Calculated properties

crystal & case & theory & electron work function [eV] \\
\hline
VSe2 & neutral selenium-site vacancy (v_{Se}) in a sheet, 36 atoms per supercell & DFT (PBEsol) & 5.33 \\